We ran r2SCAN ΔSCF on r2SCAN+rVV10 geometries on a surface Ta atom (bonded to 3 N, and to O and Mo of the adsorbate; level with the adsorbate-free surface's top heavy atom; one of 2 alike) beside reacted MoO2Cl2 (split into ClMo (on Ta), 2 × O (on Ta) and Cl (on Ta)) on bare θ-TaN(0001), ending in Ta (coverage = 1.12/nm2) (remark: its lab check passed, but had no case like this; the surface is metastable, as it has a lower form; its calibration, in a metal, may not carry over; other products may be lower) and found that its Ta 4f7/2 core-level binding energy relative to E_F (calibrated against one experimental peak) is 22.73 eV.